Calculated properties

At the HSE06 level, the (11-20) face of Zn3Cd2S2Se3 (R3m) (film thickness 4.0 Å) shows a mean nearest-neighbor separation of 2.366 Å, a slab thickness between the outermost nuclei of 2.801 Å and a shortest interatomic distance of 2.256 Å. At the PBEsol level, Ge3Si2C (P3m1) (remark: without LO-TO splitting) shows a highest phonon wavenumber at q = 0 (without LO–TO splitting) of 639 cm⁻¹. According to MS-B86bl, the (010) face of Ag2CaGeF8 (Cmmm) (film thickness 3.8 Å) has an electron affinity (EA) of 3.70 eV. At the PBEsol level, the (10-10) surface of Hf6Si2P (P-62m) (12.4 Å film) shows a surface energy per unit area of 2.40 J/m^2.